First-principles data

compound & symmetry & functional & result \\
\hline
monoclinic In$_7$V$_8$SbO$_{28}$ & C2, #5 & r2SCAN+U & density 4.95 g/cm³; energy above competing phases 44 meV/atom \\
Sc3SbN2 & P63/mmc & r2SCAN+rVV10 & density 5.32 g/cm³; energy above competing phases 149 meV/atom; cohesive energy 5.90 eV/atom; states at Fermi level 0.40 per eV per atom \\
rhombohedral Zr$_6$AlN & R$\bar{3}$, #148 & r2SCAN & density 6.10 g/cm³; energy above competing phases 96 meV/atom; cohesive energy 5.90 eV/atom; states at Fermi level 0.87 per eV per atom \\
trigonal RbBa$_7$Ru$_{16}$O$_{48}$ & P$\bar{3}$1m, #162 & r2SCAN & density 5.27 g/cm³; energy above competing phases 5 meV/atom; cohesive energy 5.11 eV/atom; states at Fermi level 0.16 per eV per atom \\
η-Nb$_3$Fe$_3$N & - & r2SCAN+rVV10 & density 8.23 g/cm³; energy above competing phases -16 meV/atom; cohesive energy 6.20 eV/atom; states at Fermi level 0.44 per eV per atom \\
monoclinic Fe$_8$Co$_2$Si & C2/m, #12 & r2SCAN & density 7.80 g/cm³; energy above competing phases 53 meV/atom; cohesive energy 4.80 eV/atom; states at Fermi level 0.46 per eV per atom \\
CuMg4O5 & I4/mmm & r2SCAN & density 4.30 g/cm³; energy above competing phases 38 meV/atom; cohesive energy 4.99 eV/atom; states at Fermi level 0.09 per eV per atom \\
CaMgTi2O6 & R3 & r2SCAN+U & density 3.90 g/cm³; energy above competing phases 49 meV/atom \\
TbNi4Si & Cmmm, #65 & r2SCAN & density 8.78 g/cm³; energy above competing phases -54 meV/atom; states at Fermi level 0.59 per eV per atom \\
orthorhombic KAg$_2$NbSe$_4$ & Ama2, #40 & r2SCAN+rVV10 & density 4.75 g/cm³; energy above competing phases 21 meV/atom; cohesive energy 3.84 eV/atom \\
orthorhombic WNi$_2$ & Immm, #71 & revTPSS & density 13.94 g/cm³; states at Fermi level 0.60 per eV per atom \\
orthorhombic K$_2$AgVSe$_4$ & Fddd, #70 & r2SCAN+rVV10 & density 4.10 g/cm³; energy above competing phases -21 meV/atom; cohesive energy 3.58 eV/atom \\
rhombohedral ZnPbBiSb & R3m, #160 & r2SCAN+rVV10 & density 7.42 g/cm³; energy above competing phases 129 meV/atom; cohesive energy 2.43 eV/atom; states at Fermi level 0.19 per eV per atom \\
monoclinic CaY$_3$Ti$_4$O$_{12}$ & Pm, #6 & r2SCAN & density 5.02 g/cm³; energy above competing phases 12 meV/atom; cohesive energy 6.88 eV/atom; states at Fermi level 0.13 per eV per atom \\
orthorhombic NaPr(CO$_3$)$_2$ & Pmc2$_1$, #26 & r2SCAN & density 4.05 g/cm³; energy above competing phases -31 meV/atom \\
monoclinic Zn$_{16}$Si$_{16}$Sb$_{31}$N & C2, #5 & HSEsol & density 5.26 g/cm³; energy above competing phases 87 meV/atom \\